Simulation summary

Ge₃TeSe₂ (P3m1), F_Te
functional: r2SCAN+rVV10 with HSE06 band edges
(-1/+1) thermodynamic transition level above the valence band edge: 0.38 eV
(-1/+1) thermodynamic transition level below the conduction band edge: 0.32 eV

Y-Ru-Rh compound Y₆RuRh₅ (Cmmm), (0 2 1) facet, half a layer of Rh termination above Y, Rh, Y, Rh, Y and Ru
functional: r2SCAN
mean of the two principal surface stresses (tension positive): 1.7 N/m

DyFeO₃ (dysprosium iron oxide) (Pnma), (0 0 1) facet, O termination above 2 O and Dy, from the bulk band edges
functional: HSE06
remark: 4f levels left out
ionization potential (IP): 6.0 eV

chalcopyrite CdSiAs₂, V_As, in the growth that favours it most
functional: r2SCAN with HSE06 band edges
defect formation energy ΔH_D,q (q = -3, E_F = E_V): 6.06 eV

gamma-MnP₄, N_P, site 4a at 0.29 0.06 0.52
functional: r2SCAN with HSE06 band edges
emission FWHM at 300 K for hole capture in charge state -1: 0.35 eV

SrZrO3 (Pnma), Sr vacancy
functional: r2SCAN with HSE06 band edges
remark: further charges may be stable
zero-phonon transition energy for electron capture by the q = +2 defect: 4.25 eV
Franck–Condon relaxation energy on electron trapping by the +2 charge state: 3.29 eV

BiSb₃Te₃ (R-3m), chemically disordered alloy
functional: r2SCAN+rVV10
formation energy: -0.1 eV per atom

wurtzstannite Cu₂HgGeS₄, La_Hg
functional: HSE06
(0/+1) thermodynamic transition level above the valence band edge: 1.18 eV
(0/+1) thermodynamic transition level below the conduction band edge: 0.01 eV

LiSr₃RuO₆ (lithium strontium ruthenium oxide) (R-3c), (11-20) facet, 2 Sr termination above 2 O
functional: r2SCAN
mean of the two principal surface stresses (tension positive): 1.0 N/m

rocksalt PbTe (Fm-3m), Pb_Te
functional: r2SCAN+rVV10 with HSE06 band edges
zero-phonon transition energy for hole capture by the q = +3 defect: 0.65 eV
relaxation energy for hole capture in charge state +3: 0.16 eV
⟨ħω⟩ (h⁺ capture, initial q = +3): 10 meV
lower bound on the electron–phonon coupling strength (Huang–Rhys S) for hole capture at defect charge +3: 16.5
classical barrier for nonradiative hole capture in charge state +3: 0.36 eV
luminescence band maximum for radiative capture of a hole by the defect with charge +3: 0.49 eV

LaMnCoGe₂ (lanthanum manganese cobalt germanide) (I-4m2), (0 0 1) facet, half a layer of La termination above Ge
functional: r2SCAN
mean of the two principal surface stresses (tension positive): 0.9 N/m

Rb₄Fe₂S₅ (rubidium iron sulfide) (P-1), (0 0 1) facet, S termination above Rb, from the bulk band edges
functional: r2SCAN+rVV10
conduction band minimum below the vacuum level: 2.5 eV

Si2TeSe3 (Cm), (20-1) surface, ending in Se over Te and, on the other side, ending in Se over Se and 2 Si
functional: r2SCAN+rVV10
average surface formation energy: 0.12 J m⁻²
mean direction-averaged surface stress (tensile positive): -0.1 N/m

MgAl₂S₄ (magnesium aluminum sulfide) (Pnma), N_S, site 4c at 0.42 0.25 0.29
functional: r2SCAN with HSE06 band edges
remark: further charges may be stable
(-1/0) thermodynamic transition level above the valence band edge: 0.95 eV
(-1/0) thermodynamic transition level below the conduction band edge: 3.11 eV

WFeB (tungsten iron boride) (Pnma), dilute solid solution of rhodium
functional: r2SCAN
remark: it replaces Fe
heat of solution ΔH_sol at the solubility limit: 1.14 eV
volume change ΔV: 3.7 Å³ per solute atom
magnetic moment m of the solute: 0.1 μ_B

arsenopyrite-type RuSbS (1 0 0) surface, S termination above Ru, from the bulk band edges
functional: HSE06
conduction band minimum below the vacuum level: 3.8 eV